At the DD-PBE0 on HSE06 geometries level, a F-on-O substitution neighboring a Ca-on-Y substitution in cubic yttrium oxide [No. 206] (charge -1, spin 1/2, on the Y site with 6 O at a mean 2.28 Å, about C1 symmetry, nucleus: Ca with 5 O at 2.27 to 2.38 Å and 1 F at 2.30 Å, part of the defect, 4.24 Å from the atom with the most spin) shows a quadrupole coupling eQVzz/h of ⁴³Ca of -4.07 MHz and a net spin on the atom (in its Voronoi cell) of 0.001 electrons. At the PBEsol on HSE06 geometries level, a Zr-on-Ga substitution neighboring a Ca-on-Ga substitution in monoclinic gallium oxide (charge +1, spin 1/2, on the Ga site with 6 O at a mean 2.00 Å and the Ga site with 6 O at a mean 2.00 Å, about C1 symmetry, nucleus: Ca with 6 O at 2.15 to 2.31 Å, part of the defect, 2.29 Å from the atom with the most spin) shows a quadrupole coupling eQVzz/h of ⁴³Ca of -2.81 MHz and a net spin on the atom (in its Voronoi cell) of -0.002 electrons. According to DD-PBE0 on HSE06 geometries, a Ca-on-Ga substitution neighboring an Al-on-Ga substitution in wurtzite gallium nitride (charge +1, spin 1, about C1 symmetry, nucleus: Ca with 4 N at 2.19 to 2.27 Å, part of the defect, 2.27 Å from the atom with the most spin) (remark: the sign means little, as η is near 1) has a quadrupole coupling eQVzz/h of ⁴³Ca of -3.15 MHz. At the PBEsol on HSE06 geometries level, a Ca-on-Al substitution neighboring a C-on-O substitution in sapphire (alumina) (charge 0, spin 1/2, about C1 symmetry, nucleus: Ca with 5 O at 2.10 to 2.48 Å and 1 C at 2.31 Å, part of the defect, 2.31 Å from the atom with the most spin) (remark: this charge is never the stable one) shows a quadrupole coupling eQVzz/h of ⁴³Ca of -5.27 MHz and a net spin on the atom (in its Voronoi cell) of 0.010 electrons. According to PBEsol on HSE06 geometries, a Ga-on-Al substitution neighboring a Ca-on-Al substitution in w-aluminum nitride (charge 0, spin 1/2, about C1 symmetry, nucleus: Ca with 5 N at 2.18 to 2.92 Å, part of the defect, 2.22 Å from the atom with the most spin) has a quadrupole coupling eQVzz/h of ⁴³Ca of -3.59 MHz and a net spin on the atom (in its Voronoi cell) of 0.047 electrons.